At the PBE0-D3(BJ)//ωB97X-D3(BJ) level, gaseous Zn(Me-amd)2 (name: bis(N,N'-dimethylacetamidinato)zinc) (remark: not checked against measurements) shows a vertical ionisation energy (VIE) of 6.82 eV and an adiabatic ionization potential of 6.79 eV.
At the r2SCAN+rVV10 level, H2S adsorbed on an amorphous Si2N2O surface terminated with 1.7 NH2, 3.4 OH and 3.4 NH groups per nm² (coverage 0.85 per nm², intact) (remark: not checked against measurements; one small patch, and a learned potential made the glass; the surface is metastable, as it has a lower form) shows an E_ad (negative values indicate attraction to the surface) of -0.41 eV.
At the r2SCAN+rVV10 level, a gain peak (mostly the rock of CH3 bonded to C) in the infrared difference spectrum (after less before, reacting groups only, field normal to the surface, 20 cm-1 line width) of the step O-H* + Hf(NEtMe)4 → O-Hf(NEtMe)3* + HNEtMe on amorphous SiO2 surface with 4.1 OH groups per nm² (1.5 nm² cell) (remark: not checked against measurements; one small patch, and a learned potential made the glass; the product may have lower forms) shows an IR intensity increase ΔI per cell, as one line of the same peak height of 20 km/mol.
At the ωB97X-D3(BJ) level, the product complex of the gas-phase reaction Hf(CH3O)(MeCp)2(CH3) + C6H5OH → Hf(OC6H5)(MeCp)2(CH3) + CH3OH (singlet; second reactant: a molecular model of a phenolic hydroxyl; surface modeled: an oxidised carbon mask, or a resist) shows an entropy minus the summed entropies of the isolated reactants, all at 1 bar and 298 K of -185.0 J/(mol K) and a sum of Hirshfeld atomic charges Σq over the fragment from reactant 1 of 0.10 e.